Q: What does PBEsol give for Rb$_{4}$HClBr$_{2}$ [No. 10] (-1% uniaxial strain along [001])?
A: The computed band gap E$_{g}$ is 3.5 eV.

Task: estimate the DD-r2SCANH result for ScGaAl$_{2}$N$_{4}$ [No. 160] (+0.75% biaxial strain in the (0001) plane).
Answer: computed band gap E$_{g}$ 4.3 eV

Task: estimate the HISS result for Ga$_{4}$SSe$_{3}$Te$_{2}$ [No. 160].
Answer: computed band gap E$_{g}$ 0.0 eV

Task: estimate the r2SCAN result for AuNiSb$_{2}$ [No. 164].
Answer: computed band gap E$_{g}$ 0.0 eV

Task: estimate the LDA result for ReMoSSe3 [P3m1].
Answer: computed band gap E$_{g}$ 0.0 eV

Task: estimate the HSE06 result for HgZn$_{3}$Se$_{3}$Te [No. 156].
Answer: computed band gap E$_{g}$ 0.3 eV

Q: What does HSE06 give for LaLuSbTe [No. 160]?
A: The computed band gap E$_{g}$ is 0.0 eV.

Task: estimate the HSE03 result for BaCaCO$_{3}$F$_{2}$ [No. 194].
Answer: computed band gap E$_{g}$ 6.6 eV

Task: estimate the HISS result for ordered Ge$_{0.25}$Si$_{0.75}$ [No. 67].
Answer: computed band gap E$_{g}$ 0.9 eV

Q: What does vdW-DF3-opt2 give for Y$_{2}$RuSi [No. 38]?
A: The computed band gap E$_{g}$ is 0.0 eV.

Task: estimate the r2SCAN result for CuPt-type In$_{0.5}$Al$_{0.5}$P (at 1 GPa).
Answer: computed band gap E$_{g}$ 1.7 eV
Experiment gives In0.5Al0.5P (alloy, F-43m) a smallest direct gap of 2.61 eV (film, 6e+17 carriers per cm³, p-type cladding layer in laser structure, photoreflectance).

Q: What does PBEsol give for CsMg$_{4}$P$_{3}$ [No. 123] (on the lattice of CsMg4As3)?
A: The computed band gap E$_{g}$ is 1.3 eV.

Q: What does GW (G0W0@PBE) give for LiZnAs [No. 216] (on the lattice of LiZnP)?
A: The computed band gap E$_{g}$ is 1.3 eV.
In experiments on unstrained LiZnAs (F-43m), the band gap is 1.5 eV (direct).

Q: What does mBEEF give for SrPdF$_{6}$ [No. 225] (+2% biaxial strain in the (001) plane)?
A: The computed band gap E$_{g}$ is 2.9 eV.

Task: estimate the HISS result for ZnHg$_{5}$Se$_{2}$Te$_{4}$ [No. 8] (at 2 GPa).
Answer: computed band gap E$_{g}$ 0.4 eV

Q: What does LDA give for pyrite-type GeN2 [Pa-3]?
A: The computed band gap E$_{g}$ is 2.5 eV.

Q: What does LDA give for Cs$_{2}$SrMg$_{2}$S$_{4}$ [No. 12]?
A: The computed band gap E$_{g}$ is 2.5 eV.

Q: What does HSEsol+SOC give for W$_{5}$Mo [No. 164]?
A: The computed band gap E$_{g}$ is 0.0 eV.

Task: estimate the HSEsol result for MgTeO$_{4}$ [No. 82] (on the lattice of MgSeO4).
Answer: computed band gap E$_{g}$ 5.1 eV

Q: What does PBEsol give for MnGa [No. 198]?
A: The computed band gap E$_{g}$ is 0.0 eV.

Task: estimate the LAK result for MnV$_{3}$P$_{2}$ [No. 107].
Answer: computed band gap E$_{g}$ 0.0 eV

Task: estimate the HSE06 result for Li$_{3}$AlGa$_{2}$O$_{6}$ [No. 162].
Answer: computed band gap E$_{g}$ 6.4 eV

Task: estimate the TASK result for Sr$_{6}$AsN [No. 12] (-3% uniaxial strain along [100]).
Answer: computed band gap E$_{g}$ 0.0 eV

Task: estimate the HSE06 result for Mo$_{6}$RhAg [No. 200].
Answer: computed band gap E$_{g}$ 0.0 eV